Computed values

Hf2Pd3Ag intermetallic [P4mm] by SevenNet-0 (machine-learned potential) => elastic constant C44 39.98 GPa, Poisson's ratio (Hill average) 0.414, longitudinal speed of sound in a polycrystal 3.904 km/s, transverse speed of sound in a polycrystal 1.495 km/s, elastic Debye temperature 194.1 K
iron gallium silicide (Fe5GaSi2) [I4/mmm] by PET-OMat-S (machine-learned potential) => elastic constant C44 150.5 GPa, Poisson's ratio (Hill average) 0.262, longitudinal speed of sound in a polycrystal 6.886 km/s, transverse speed of sound in a polycrystal 3.912 km/s, elastic Debye temperature 583.1 K
RuNi3Ti3Al intermetallic [R3m] by SevenNet-0 (machine-learned potential) => elastic constant C44 30.92 GPa, Poisson's ratio (Hill average) 0.406, longitudinal speed of sound in a polycrystal 5.265 km/s, transverse speed of sound in a polycrystal 2.094 km/s, elastic Debye temperature 296.0 K
Hg2MgSeTe2 [P3m1], on the lattice of Hg2CdSeTe2 by DFT (PBEsol) => elastic constant C44 11.56 GPa, Poisson's ratio (Hill average) 0.343, longitudinal speed of sound in a polycrystal 2.953 km/s, transverse speed of sound in a polycrystal 1.444 km/s, elastic Debye temperature 151.2 K